HSE06 on r²SCAN geometries run on amorphous InGaZnO4 quenched at 270 K/ps, H atom (neighbours Zn at 1.70 Å (which has 4 O); nearest O at 2.33 and 2.37 Å) with the most spin in its sphere at interstitial H (charge 0; as H on metal; nearest metals Zn at 1.7 Å, Ga at 2.4 Å, Zn at 2.5 Å, Ga at 2.8 Å and In at 3.0 Å) (remark: a learned potential made the glass; the structure isn't a minimum in HSE06; this form is never the stable one in HSE06) finished: one-third of the trace of the ¹H hyperfine tensor = 980 MHz, principal hyperfine parameter Aii of ¹H (smallest in magnitude) = 976 MHz, intermediate-magnitude principal value of the ¹H hyperfine tensor = 981 MHz, principal value of A(¹H) with the largest magnitude = 982 MHz
LAK on r²SCAN geometries run on amorphous In-Ga-Zn oxide (In:Ga:Zn = 1:4:1), H atom (neighbours Ga at 1.83 Å (which has 4 O); nearest O at 2.64 and 2.74 Å; H at 0.908 Å) at an O vacancy holding two H (charge +1; as H2; the missing O was bonded to 1 In and 2 Ga; nearest metals Ga at 2.1 Å, In at 2.5 Å, Ga at 2.6 Å, Ga at 2.9 Å and Ga at 3.4 Å) (remark: not checked against measurements; a learned potential made the glass; this form is never the stable one in HSE06) finished: one-third of the trace of the ¹H hyperfine tensor = 118 MHz, principal hyperfine parameter Aii of ¹H (smallest in magnitude) = 97.0 MHz, intermediate-magnitude principal value of the ¹H hyperfine tensor = 98.0 MHz, principal value of A(¹H) with the largest magnitude = 160 MHz
HSE06 on r²SCAN geometries run on amorphous multicomponent oxide with In, Ga and Zn cations in a mole ratio of 2:1:2, H atom (neighbours Zn at 1.75 Å (which has 4 O), Zn at 1.82 Å (3 O); nearest O at 2.33 and 2.44 Å) with the most spin in its sphere at interstitial H (charge 0; as H on metal; nearest metals Zn at 1.7 Å, Zn at 1.8 Å, In at 2.9 Å, In at 3.3 Å and In at 3.5 Å) (remark: a learned potential made the glass; the structure isn't a minimum in HSE06; this form is never the stable one in HSE06) finished: one-third of the trace of the ¹H hyperfine tensor = 866 MHz, principal hyperfine parameter Aii of ¹H (smallest in magnitude) = 863 MHz, intermediate-magnitude principal value of the ¹H hyperfine tensor = 865 MHz, principal value of A(¹H) with the largest magnitude = 870 MHz
HSE06 on r²SCAN geometries run on amorphous multicomponent oxide with In, Ga and Zn cations in a mole ratio of 2:1:3, H atom (neighbours Zn at 1.83 Å (which has 4 O), Zn at 1.88 Å (4 O); nearest O at 2.20 and 2.26 Å) with the most spin in its sphere at interstitial H (charge 0; as H on metal; nearest metals Zn at 1.8 Å, Zn at 1.9 Å, Zn at 2.6 Å, Ga at 2.6 Å and Zn at 3.0 Å) (remark: a learned potential made the glass; the structure isn't a minimum in HSE06; this form is never the stable one in HSE06) finished: one-third of the trace of the ¹H hyperfine tensor = 1000 MHz, principal hyperfine parameter Aii of ¹H (smallest in magnitude) = 999 MHz, intermediate-magnitude principal value of the ¹H hyperfine tensor = 1000 MHz, principal value of A(¹H) with the largest magnitude = 1001 MHz